Computed values

| compound | symmetry | system | theory | remark | ΔHf [eV/atom] |
|---|---|---|---|---|---|
| monoclinic TiPt2S3Se3 | Cm | - | r2SCAN+rVV10 | doubtful: it includes the strain energy of another functional's geometry | -0.76 |
| SrCaPtCuAl4 | C2 | C2 order | PET-OMAD-S (machine-learned potential) | - | -0.55 |
| Ti2PdS6 | P-1 | - | r2SCAN+D3(BJ) | - | -1.07 |
| tetragonal Sr2FeAsO6 | I4/m | FM state | PBEsol | - | -2.12 |
| monoclinic HgPbZn8Se6Te4 | C2 | - | HSE06 | - | -0.63 |
| trigonal InGa3NAs3 | P3m1 | - | PET-OMat-S (machine-learned potential) | - | -0.04 |
| orthorhombic Mn3NP | Cmcm | - | PBEsol | - | -0.55 |
| trigonal CaBSbO5 | P3_121 | - | SevenNet-l3i5 (machine-learned potential) | - | -2.05 |
| trigonal TiWMn4 | P-3m1 | - | MACE-MPA-0 (machine-learned potential) | - | -0.24 |
| orthorhombic La2Fe4RhB4 | Fmmm | - | mBEEF | doubtful: it includes the strain energy of another functional's geometry | -0.33 |
| rhombohedral Pt2AgCu3Al2 | R3m | - | LAK | doubtful: it includes the strain energy of another functional's geometry | -0.37 |
| orthorhombic BaBiLiSSe2 | Cmcm | - | LDA | doubtful: it includes the strain energy of another functional's geometry | -1.26 |
| orthorhombic Ba2ZnAl | Imm2 | - | r2SCAN+SOC | doubtful: it includes the strain energy of another functional's geometry | -0.17 |
| rhombohedral Lu6TeO12 | R-3 | - | SevenNet-l3i5 (machine-learned potential) | - | -3.21 |
| cubic Ti2MoCo | Fm-3m | - | RPA@r2SCAN | - | -0.20 |
| rhombohedral Ca3Co2O6 | R-3c | - | r2SCAN | - | -2.39 |
| tetragonal BaSrCu2S2F2 | P4mm | - | r2SCAN | - | -2.31 |
| monoclinic Cs2CaSnO4 | P2/m | - | PBEsol+D3(BJ) | doubtful: it includes the strain energy of another functional's geometry | -2.02 |
| Sn3SiO8 | C222 | - | r2SCAN | - | -1.95 |
| Th2NAsO | Cm | - | HSE06 | - | -2.44 |
| trigonal MgCdBe2Te4 | P3m1 | - | r2SCAN | - | -0.55 |
| SrMg2Zn6 | Immm | - | r2SCAN+SOC | doubtful: it includes the strain energy of another functional's geometry | -0.10 |
| cubic InSbH6 | Fm-3m | - | PBEsol | - | 0.35 |
| rhombohedral SrCa2Ga4O9 | R32 | - | r2SCAN | - | -2.44 |
| tetragonal La2Pd3ZnSb4 | P-4m2 | - | MACE-MPA-0 (machine-learned potential) | - | -0.79 |
| WReSeS3 | - | sheet | PET-OMat-S (machine-learned potential) | - | -0.55 |
| monoclinic PdHF6 | C2/m | - | r2SCAN+D3(BJ) | - | -1.23 |
| tetragonal YVS4 | I4_1/a | - | HSE06 | - | -1.23 |
| tetragonal GeTe3 | P4/mmm | - | PBEsol | - | 0.02 |
| monoclinic C6H6N2OTe2 | P2_1 | - | HSE06+D3(BJ) | doubtful: it includes the strain energy of another functional's geometry | 0.08 |
| HfRh2Al5 | Cm | - | PET-OMAD-S (machine-learned potential) | - | -0.50 |
| rhombohedral CsTaBr6 | R-3 | - | MS-PBEl | - | -1.21 |